DFT results

* lanthanum indium nitride (La₂In₃N₅) (space group No. 4): DFT (r2SCAN) net spin moment 0.00 μB/atom
* ordered Cs₁.₇₅K₀.₂₅TlMnBr₃Cl₃ (space group No. 8): r2SCAN+rVV10 net spin moment 0.00 μB/atom
* BiNbO4 (space group Cmcm): r2SCAN+rVV10 net spin moment 0.00 μB/atom
* intermetallic PaNiAg₄ (space group No. 216): DFT (r2SCAN) (remark: the magnetic order is undecided) net spin moment 0.07 μB/atom
* NiNbF8 (space group Cmmm): r2SCAN+U+rVV10 (remark: the magnetic order is undecided) net spin moment 0.00 μB/atom
* francium silver indium fluoride (Fr₂AgInF₆) (space group No. 225): r2SCANh net spin moment 0.00 μB/atom
* MgTi4Mn2 (space group I4/mmm): DFT (r2SCAN) net spin moment 0.00 μB/atom
* CaNF (space group P-1): DFT (r2SCAN) net spin moment 0.00 μB/atom
* niobium manganese aluminum silicide (Nb₃Mn₃AlSi₂) (space group No. 189): DFT (r2SCAN) (remark: the magnetic order is undecided) net spin moment 0.96 μB/atom
* titanium tungsten carbide (TiWC₂) (space group No. 194): DFT (r2SCAN) net spin moment 0.00 μB/atom
* intermetallic NbFe₂Au₇ (space group No. 129): DFT (r2SCAN) (remark: the magnetic order is undecided) net spin moment 0.55 μB/atom
* strontium tetraborate (space group No. 31): hybrid DFT (HSE06) net spin moment 0.00 μB/atom
* calcium zirconium oxide (Ca₃ZrO₅) (space group No. 26): DFT (r2SCAN) net spin moment 0.00 μB/atom
* lead magnesium oxide (PbMg₂O₄) (space group No. 74): HSEsol net spin moment 0.00 μB/atom
* barium nickel oxide (Ba₂Ni₂O₅) (space group No. 141): DFT (r2SCAN) net spin moment 0.00 μB/atom
* Hf₂CO₂ (space group No. 194): r2SCAN+rVV10 net spin moment 0.00 μB/atom